Computed values

crystal, symmetry, theory, result
rh-In2O3, -, "the study of doping limits (r2SCAN, against HSE06's band edges)", n-type Fermi-level limit below EC -2.12 eV; p-type dopability limit above the valence band edge 0.94 eV; lesser of the p-type doping limit above EV and the n-type doping limit below EC -2.12 eV
CuP2, No. 14, "the study of doping limits (r2SCAN+rVV10, against HSE06's band edges)", n-type Fermi-level limit below EC 0.11 eV; p-type dopability limit above the valence band edge -0.88 eV; lesser of the p-type doping limit above EV and the n-type doping limit below EC -0.88 eV
defect chalcopyrite Al2CdTe4, -, "the study of doping limits (r2SCAN, against HSE06's band edges)", n-type Fermi-level limit below EC 0.43 eV; p-type dopability limit above the valence band edge 0.49 eV; lesser of the p-type doping limit above EV and the n-type doping limit below EC 0.43 eV
Cu2Se2SnTe2Zn, No. 5, "the study of doping limits (r2SCAN+rVV10, against HSE06's band edges)", n-type Fermi-level limit below EC 0.37 eV; p-type dopability limit above the valence band edge -0.15 eV